Calculated properties

Hf2VPd9 (P4/mmm), neutral V-on-Pd antisite (site 1 of 4), 24-atom cell by DFT-PBEsol => avg. 1NN radial relaxation around the defect (+ outward, − inward) -0.018 Å, maximum host-atom displacement Δr$_{max}$ 0.039 Å
orthorhombic IrCaSr$_2$ (010) (#62), film 4.8 angstroms in thickness by PET-OMat-S (machine-learned potential) => surface energy per unit area 0.37 J/m2
Ta5W4 (I4/mmm) by PET-OMAD-S (machine-learned potential) => E$_f$ -0.08 eV atom⁻¹
monoclinic HfS$_2$ (#12) by r2SCAN+D3(BJ) => bulk modulus B 38 GPa [expt.: HfS2 (P-3m1): bulk modulus = 31.9 GPa]
monoclinic Al$_2$CaO$_4$ (#11), Be dopant on an Al site (site 2 of 2), 1 out of 8 by DFT-PBEsol (remark: doubtful) => net spin magnetization integrated over the cell 0.303 μB, largest single-site spin moment (m$_{max}$) 0.083 μB
orthorhombic SnAg$_2$SSe$_2$ (010) (#36), film 10.9 angstroms in thickness by DFT-PBEsol => electron affinity χ 4.93 eV
Nb4N3 (Fmmm) by HSEsol => calculated energy band gap 0.00 eV [expt.: NbN0.75 (alloy): band gap = 0 eV (metallic, no gap)]
tetragonal Pt$_3$Co$_7$Fe$_4$ (#99), Ag dopant on a Fe site (site 1 of 4), doped with 12.5% silver by DFT-r2SCAN => density of states within about 0.4 eV of the Fermi energy 0.561 states/eV per atom, spin polarization around the Fermi energy -54.72 %, net spin magnetization integrated over the cell 49.37 μB, largest single-site spin moment (m$_{max}$) 3.112 μB
Pt3Ag2 (P1), Li substituting for Ag (site 3 of 4), 1 in 12 by r2SCAN+rVV10 => density of states within about 0.4 eV of the Fermi energy 0.765 states/eV per atom
orthorhombic Pd$_5$Mo (#65), neutral vacant Pd site (site 2 of 3), 36-site supercell by BLYP => density of states within about 0.4 eV of the Fermi energy 0.950 states/eV per atom
tetragonal PtIr (001) (#141), film 3.9 angstroms in thickness by DFT-r2SCAN (remark: doubtful) => density of states within about 0.2 eV of the Fermi energy 1.409 states/eV per atom
Ru2PtAg (Cm), neutral Pt-on-Ag antisite, 36-atom cell by DFT-r2SCAN => density of states within about 0.4 eV of the Fermi energy 0.851 states/eV per atom
rhombohedral Co$_6$Ru (10$\bar{1}$1) (#148), film 12.4 angstroms in thickness by DFT-r2SCAN => surface energy per unit area 2.68 J/m2
Na5HF4 (C2/m) by OFR2 (remark: doubtful: it includes the strain energy of another functional's geometry) => E$_f$ -2.21 eV atom⁻¹
tetragonal TaZrSi (#129) by DFT-PBEsol (remark: without LO-TO splitting) => highest-frequency Γ mode without LO–TO splitting 358 1/cm
monoclinic RhSbO$_4$ (#14) by DFT-PBEsol => bulk modulus B 189 GPa